Simulation summary

Q: What does DFT-HSE06 give for a-In-Zn-O (In:Zn = 1:5) containing an F_i defect (at a site where it rests at charge -1 as a fluoride ion, with F bonded to Zn at 2.06 Å, Zn at 2.07 Å, Zn at 2.08 Å, Fermi level at the conduction band minimum, against ½F2) (remark: a learned potential made the glass; not checked against measurements; one site in one model)?
A: The formation energy (charge -1) is -3.30 eV.

Task: estimate the r2SCAN+rVV10//rev-vdW-DF2 result for CH₃C(CH₂)(CH₃)NH₂_ads on nickel (111) (remark: the same calculation in rev-vdW-DF2 missed its lab check).
Answer: formation energy (against CH4(g), NH3(g) and H2(g)) 2.20 eV

Task: estimate the rev-vdW-DF2 result for Ta((CH3)3CN)(N(CH3)2) adsorbed on N-terminated ε-TaN(10-11) (remark: this method missed its lab check).
Answer: formation energy (against Ta(s), CH4(g), NH3(g) and H2(g)) 1.59 eV

Task: estimate the DFT-HSE06 result for O_i defect in amorphous In-Ga-Zn oxide, cation ratio In:Ga:Zn = 5:1:6 (at a site where it rests at charge 0 as a peroxide ion, with O bonded to In at 2.20 Å, In at 2.28 Å, In at 2.55 Å, and O bonded to In at 2.23 Å, In at 2.28 Å, Zn at 2.40 Å, Fermi level at the conduction band minimum, against ½O2) (remark: a learned potential made the glass; not checked against measurements, and a related check on crystals missed; one site in one model; includes a lasting rearrangement of the glass).
Answer: formation energy (charge -2) -0.62 eV